We ran r2SCAN+rVV10 with HSE06 band edges on a Zn-site vacancy (V_Zn) in Mg2CdZnSe4 (I-42m, No. 121) (growth conditions most conducive to defect formation) (remark: further charges may be stable) and found that its midgap formation energy is 1.78 eV.